Calculated properties

Task: estimate the PBEsol on HSE06 geometries result for carbon incorporated on the oxygen sublattice paired with tin incorporated on the hafnium sublattice in monoclinic HfO₂ (P2₁/c) (charge +1, spin 1/2, on the O site with 3 Hf at a mean 2.08 Å, about C1 symmetry, nucleus: Hf with 6 O at 2.04 to 2.17 Å and 1 C at 2.33 Å, 2.33 Å from the atom with the most spin) (remark: this charge is never the stable one; the isotropic part lacks core polarization).
Answer: isotropic component of the ¹⁷⁷Hf hyperfine tensor 5.17 MHz and axial part (A∥ − A_iso)/2 of the ¹⁷⁷Hf hyperfine tensor 9.94 MHz